At the r²SCAN+rVV10 level, MgCp2 adsorbed on bare AlN(10-10) (coverage 1.08 per nm², intact) (remark: partly dissociated, with a bond stretched by over 18%) shows a shortest bond from adsorbate Mg to surface Al of 2.62 Å, a shortest bond from adsorbate C to surface Al of 2.35 Å, a shortest bond from adsorbate Mg to surface N of 2.12 Å, a largest change in Mg-C bond length on adsorption of 1.593 Å, a largest change in C-C bond length on adsorption of 0.031 Å and a largest change in C-H bond length on adsorption of 0.028 Å.